Computed values

crystal  symmetry  case  functional  remark  result
(0 1 0)-oriented ZrTi2N3 surface  #71  8.7 Å film  r2SCAN  -  density of states within about 0.2 eV of the Fermi level 0.450 states/eV per atom
Nb2WRuN3  #44  -  PBE  -  density of states within about 0.2 eV of the Fermi level 0.637 states/eV per atom
TaWN2  #187  -  PBE  -  density of states within about 0.2 eV of the Fermi level 0.419 states/eV per atom; mean Fermi velocity 5.576 10⁵ m/s
(10-10)-oriented Ti2CN surface  #166  3.5 Å film  rev-vdW-DF2  -  density of states within about 0.2 eV of the Fermi level 0.378 states/eV per atom
La2Au2SnAs  #187  -  PBE  -  density of states within about 0.2 eV of the Fermi level 0.783 states/eV per atom
(11-20)-oriented LuThAl6 surface  #187  9.4 Å film  r²SCAN+D3(BJ)-ATM  -  density of states within about 0.2 eV of the Fermi level 0.486 states/eV per atom
WC-type NbN  P-6m2  -  WC  -  density of states within about 0.2 eV of the Fermi level 0.118 states/eV per atom
Zr  Fm-3m  (001) surface, 6.7 Å film  LDA  -  density of states within about 0.2 eV of the Fermi level 1.896 states/eV per atom
PdCu3As2  #115  -  PW91  -  density of states within about 0.2 eV of the Fermi level 0.337 states/eV per atom
BiTaS4  Cm  sheet, 3 layers  PBE+D3(BJ)  doubtful: the cells may differ in a second way, such as a distortion that only some of them made, so their differences needn't come from the stated change  density of states within about 0.2 eV of the Fermi level 0.307 states/eV per atom
TaSiC2  R3m  (11-20) surface, 8.0 Å film  optB88-vdW  -  density of states within about 0.2 eV of the Fermi level 0.240 states/eV per atom
CaGaN  P4/nmm  (100) surface, 8.8 Å film  PBEsol  -  density of states within about 0.2 eV of the Fermi level 0.197 states/eV per atom
(1 1 0)-oriented LiFe2ZnAs2 surface  #51  3.8 Å film  PBE  doubtful  density of states within about 0.2 eV of the Fermi level 1.054 states/eV per atom
TiCu  -  slab model of the (001) surface, about 12 Å thick  PBEsol  -  density of states within about 0.2 eV of the Fermi level 1.166 states/eV per atom
(1 0 0)-oriented Si4C surface  #119  5.3 Å film  PBEsol  -  density of states within about 0.2 eV of the Fermi level 0.433 states/eV per atom
Pt2SSeTe2  #156  -  PBE+D3(BJ)  -  density of states within about 0.2 eV of the Fermi level 0.323 states/eV per atom
FeNiB2  Pmn21  (010) surface, 15.3 Å film  LDA  doubtful  density of states within about 0.2 eV of the Fermi level 0.546 states/eV per atom
MoSeTe  #31  atomically thin sheet, 2 layers  r2SCAN  -  density of states within about 0.2 eV of the Fermi level 0.248 states/eV per atom
(11-20)-oriented TaWC surface  #156  4.6 Å film  PBEsol  -  density of states within about 0.2 eV of the Fermi level 0.827 states/eV per atom
TaSnSe4  #10  atomically thin sheet, 2 layers  optB88-vdW  -  density of states within about 0.2 eV of the Fermi level 0.408 states/eV per atom
(1 0 0)-oriented ThCr2Si2-type BaPd2As2 surface  #139  6.7 Å film  PBEsol  -  density of states within about 0.2 eV of the Fermi level 0.541 states/eV per atom
(0 0 1)-oriented Ti2Cu surface  #139  21.2 Å film  r2SCAN  -  density of states within about 0.2 eV of the Fermi level 1.050 states/eV per atom
(1 0 1)-oriented PdPb2 surface  #140  9.1 Å film  PBEsol  doubtful  density of states within about 0.2 eV of the Fermi level 0.558 states/eV per atom
B2 HfRu  Pm-3m  (110) surface, 13.6 Å film  PBEsol  -  density of states within about 0.2 eV of the Fermi level 0.536 states/eV per atom
(1 1 0)-oriented PtCuAl4 surface  #67  4.5 Å film  PBE  -  density of states within about 0.2 eV of the Fermi level 0.375 states/eV per atom
D023 ZrAl3  I4/mmm  (100) surface, 4.0 Å film  PBE  -  density of states within about 0.2 eV of the Fermi level 0.671 states/eV per atom
(0 0 1)-oriented WMo2 surface  #69  13.3 Å film  LDA (VWN)  -  density of states within about 0.2 eV of the Fermi level 0.778 states/eV per atom
TaWMo  P3m1  -  rev-vdW-DF2  -  density of states within about 0.2 eV of the Fermi level 0.478 states/eV per atom; mean Fermi velocity 7.180 10⁵ m/s
(0 0 1)-oriented ZrTi4N5 surface  #87  8.7 Å film  PBEsol  -  density of states within about 0.2 eV of the Fermi level 0.474 states/eV per atom
(1 1 0)-oriented face-centered cubic Ag surface  -  8.8 Å film  PBE  -  density of states within about 0.2 eV of the Fermi level 0.295 states/eV per atom
NbSSe  P-3m1  sheet, 3 layers  PBE+D3(BJ)  -  density of states within about 0.2 eV of the Fermi level 0.883 states/eV per atom
(0001)-oriented hcp Sc surface  #194  20.3 Å film  LDA  -  density of states within about 0.2 eV of the Fermi level 2.182 states/eV per atom